Calculated properties

Rh3PtGe4 (Pm, no. 6) by r²SCAN -> shortest Rh–Ge distance 2.44 Å, shortest Pt–Ge distance 2.49 Å
BaPd4Ga4 (I4/m, no. 87) by r²SCAN -> shortest Pd–Ga distance 2.45 Å, shortest Ba–Ga distance 3.55 Å
LaRu2SiC (Cmcm, no. 63) by r²SCAN -> shortest Ru–C distance 1.88 Å, shortest Ru–Si distance 2.53 Å, shortest La–C distance 2.76 Å
In2CrNpO8 (Cmmm, no. 65) by r²SCAN -> shortest Cr–O distance 1.85 Å, shortest Np–O distance 2.02 Å, shortest In–O distance 2.13 Å
α-NaFeO2 (R-3m, no. 166) by r2SCAN+U -> shortest Fe–O distance 2.06 Å, shortest Na–O distance 2.36 Å
CrMnCoGe (F-43m, no. 216) by r²SCAN -> shortest Cr–Ge distance 2.54 Å, shortest Cr–Mn distance 2.54 Å, shortest Mn–Co distance 2.54 Å
Y2FeIn3 (P63/mmc) by r²SCAN -> shortest Fe–In distance 2.84 Å, shortest Y–In distance 3.28 Å
IrPtSi4 (I41/amd) by r²SCAN -> shortest Ir–Si distance 2.46 Å, shortest Pt–Si distance 2.49 Å
RbPb2F7 (Cmmm) by r²SCAN -> shortest Pb–F distance 2.23 Å, shortest Rb–F distance 3.08 Å
inverse perovskite LiSrH3 (Pm-3m, no. 221) by r²SCAN -> shortest Li–H distance 1.90 Å, shortest Sr–H distance 2.68 Å
Ca2Cu3ZnP4 (P-4m2, no. 115) by r²SCAN -> shortest Cu–P distance 2.30 Å, shortest Zn–P distance 2.46 Å, shortest Ca–Cu distance 3.10 Å
YMnFe (Imma, no. 74) by r²SCAN -> smallest iron–iron separation d_min 2.64 Å, smallest manganese–manganese separation d_min 2.69 Å, shortest Y–Mn distance 3.11 Å